First-principles data

Ca2CdPBi (Cmc21) (-0.75% [100] uniaxial strain) was studied in r²SCANh, where its calculated band gap equals 0.98 eV.
Ni5Cu3 (Cmmm) was studied in HSE06 hybrid DFT (remark: doubtful: it relaxed to a cell whose proportions differ from the given one's by over 8%), where its calculated band gap equals 0.00 eV.
Within DFT (PBEsol), Zn3P2O8 (P-1) (-2.25% [010] uniaxial strain) is found to have a calculated band gap of 3.31 eV.
Within HSE06 hybrid DFT, Sc2SbPO6 (R3m) is found to have a calculated band gap of 4.46 eV.
Within DFT (PBEsol), Cd2Sn2PSb3 (C2) ((001)-plane biaxial strain: +2.4%) is found to have a calculated band gap of 0.00 eV.
Within r2SCAN meta-GGA, Y5NiTe4 (I4/m) is found to have a calculated band gap of 0.00 eV.
Within HSE06 hybrid DFT, InGa3Al2N6 (C222) is found to have a calculated band gap of 3.05 eV.
Ta4Pd (Fmmm) (using the Ta4Ni cell parameters) was studied in r2SCAN meta-GGA, where its calculated band gap equals 0.00 eV.
Within r²SCAN0, SrVSbO6 (P1) is found to have a calculated band gap of 4.29 eV.
MgCdCl2 (P63/mmc) was studied in HISS (remark: doubtful: the gap is so narrow that the bands may be crossed or inverted), where its calculated band gap equals 0.03 eV.
Zr3O (P6322) (at 10 GPa) was studied in TM, where its calculated band gap equals 0.00 eV.
Within HSE06 hybrid DFT, In5Al3As4Sb4 (R3m) is found to have a calculated band gap of 0.16 eV.